Computed values

| crystal | symmetry | case | method | density of states within about 0.2 eV of the Fermi level [states/eV per atom] |
|---|---|---|---|---|
| tetragonal Cu2ThGe2 | I4/mmm | keeping the ThPt2Ge2 lattice | r²SCAN | 0.275 |